Computed values

| formula | symmetry | system | theory | result |
|---|---|---|---|---|
| Sr2Au4AgSn3 intermetallic | P-4m2 | neutral Au vacancy (site 1 of 3), 30-atom supercell | r2SCAN meta-GGA | electronic DOS in a window of about ±0.4 eV centered on the Fermi energy 0.385 states/eV per atom |
| Y2LuSc3Pd6 intermetallic | Immm | - | HSE06 hybrid DFT | electronic DOS in a window of about ±0.4 eV centered on the Fermi energy 0.509 states/eV per atom; mixing enthalpy with respect to Fm-3m YScPd2 and Fm-3m LuScPd2 0.451 meV atom⁻¹ |
| Mg4In3Cd intermetallic | P4/mmm | - | rMGGAC | electronic DOS in a window of about ±0.4 eV centered on the Fermi energy 0.355 states/eV per atom |
| zinc niobium fluoride (ZnNbF6) | P312 | - | AM05 | electronic DOS in a window of about ±0.4 eV centered on the Fermi energy 0.966 states/eV per atom |
| CaC2-type YC2 | - | S at the C position, 10% S doping | HSE06 hybrid DFT | electronic DOS in a window of about ±0.4 eV centered on the Fermi energy 0.179 states/eV per atom |
| vanadium tungsten nitride (VW5N6) | P-6m2 | - | DFT-LDA | electronic DOS in a window of about ±0.4 eV centered on the Fermi energy 0.487 states/eV per atom |
| tungsten boride (W2B) | I4/mcm | - | HISS | electronic DOS in a window of about ±0.4 eV centered on the Fermi energy 0.379 states/eV per atom |
| yttrium vanadium oxide (Y6VO12) | R-3 | - | r2SCAN meta-GGA | electronic DOS in a window of about ±0.4 eV centered on the Fermi energy 0.384 states/eV per atom; spin polarisation near the Fermi level -37.94 %; maximum spin magnetic moment on a single atom 0.158 μ_B |